1. Mg5TeSe4 in Immm, -1% biaxial strain in the (100) plane: HSE lattice constant a 3.944 Å, lattice constant b 5.511 Å, lattice constant c 19.45 Å, density 4.437 g/cm³, mean distance to the nearest neighbour 2.710 Å, shortest distance from Se to its first shell of neighbours 2.689 Å